{"compound": "cadmium germanium arsenide", "space_group": "Aem2, no. 39", "method": "revPBE", "remark": "doubtful: it includes the strain energy of another functional's geometry", "energy relative to the ordered I-42d structure [meV atom⁻¹]": 28.35}